VW (space group Cmmm), (100) surface, 7.7 Å thick film by GGA-PBE → near-Fermi-level density of states (DOS, window half-width ≈ 0.2 eV) 1.504 states/eV per atom
TaSTe (space group F-43m), (001) surface, 16.0 Å film by LDA → near-Fermi-level density of states (DOS, window half-width ≈ 0.2 eV) 0.501 states/eV per atom
FePtNi (space group P3m1), (11-20) surface, 4.0 Å film by GGA-PBEsol → near-Fermi-level density of states (DOS, window half-width ≈ 0.2 eV) 1.130 states/eV per atom, spin polarisation near the Fermi level -58.87 %, largest single-site spin moment (m_max) 2.972 μB
ordered Ni2Ge0.5Si0.5 (space group Pmn2_1), (010) surface, 10.0 Å thick film by r²SCAN → near-Fermi-level density of states (DOS, window half-width ≈ 0.2 eV) 0.585 states/eV per atom
NiSi2 (space group Fm-3m), (111) surface, 6.2 Å film by GGA-PBEsol → near-Fermi-level density of states (DOS, window half-width ≈ 0.2 eV) 0.431 states/eV per atom
VMo2GeSi5 (space group Cm), (010) surface, 9.0 Å film by r²SCAN → near-Fermi-level density of states (DOS, window half-width ≈ 0.2 eV) 0.489 states/eV per atom, spin polarisation near the Fermi level 1.07 %, largest single-site spin moment (m_max) 1.572 μB
CoZnAsBr (space group R3m) by GGA-PBEsol → near-Fermi-level density of states (DOS, window half-width ≈ 0.2 eV) 0.345 states/eV per atom, avg. Fermi velocity vF 3.600 10⁵ m/s
TaMo4 (space group Fmmm), (010) surface, 9.1 Å thick film by GGA-PBE → near-Fermi-level density of states (DOS, window half-width ≈ 0.2 eV) 0.869 states/eV per atom
KNi2Se2 (space group I4/mmm), (100) surface, 3.9 Å thick film by GGA-PBEsol → near-Fermi-level density of states (DOS, window half-width ≈ 0.2 eV) 0.787 states/eV per atom
PtPdSi (space group F-43m) by GGA-PBE → near-Fermi-level density of states (DOS, window half-width ≈ 0.2 eV) 0.479 states/eV per atom, avg. Fermi velocity vF 6.195 10⁵ m/s
LiSn (space group P2/m), (110) surface, 8.1 Å thick film by LDA (remark: doubtful) → near-Fermi-level density of states (DOS, window half-width ≈ 0.2 eV) 0.349 states/eV per atom
Mg3NiC4 (space group Immm), (010) surface, 10.8 Å film by GGA-PBEsol → near-Fermi-level density of states (DOS, window half-width ≈ 0.2 eV) 0.311 states/eV per atom